Au3Cd5 [C2/c], Zn substituting for Cd (6-fold site), 1 in 20 by optPBE-vdW → electronic density of states near the Fermi level (within about 0.4 eV) 0.260 states/eV per atom
CoPtNiSi3 (cobalt platinum nickel silicide) [R3m, no. 160], (11-20) surface, 5.6 Å film by DFT-PBEsol (remark: doubtful: the cells may differ in a second way, such as a distortion that only some of them made, so their differences needn't come from the stated change) → surface energy γ 1.79 J/m^2
full-Heusler AlCo2Fe, silver on the cobalt site, 6.25% Ag by DFT (LDA) → electronic density of states near the Fermi level (within about 0.4 eV) 0.719 states/eV per atom, spin polarization near the Fermi level -38.10 %, M_tot per cell 38.37 μ_B, maximum spin magnetic moment on a single atom 2.645 μ_B
Y-Sn-Bi compound Y4SnBi2 [I-42d, no. 122], aluminum on the tin site, 1 in 4 by r2SCAN+SOC (remark: doubtful: it includes the strain energy of another functional's geometry) → energy of substitution 1.12 eV
Cl2IRbSn(110) [P-1, no. 2], 4.6 Å film by DFT-PBEsol → surface energy γ 0.08 J/m^2
F2MgMn2O8P2 [P1, no. 1], neutral magnesium on the manganese site (site 1 of 2), 30-atom cell by DFT (LDA) → calculated energy separation between the highest filled and lowest empty states 0.395 eV
B2HgO6Sn [R-3, no. 148] by SCAN+rVV10 → V/N 10.9 A^3/atom
CdPb2SeTe2(110) [C2/m, no. 12], 12.5 Å film by HISS → calculated energy gap 1.70 eV